Simulation summary

compound, case, theory, ZPVE [eV], lowest harmonic frequency [cm^-1], highest harmonic frequency [cm^-1]
gaseous SiH2Br2⁻, "doublet, anion of: dibromosilane", ωB97X-D3(BJ), 0.475, 116, 2196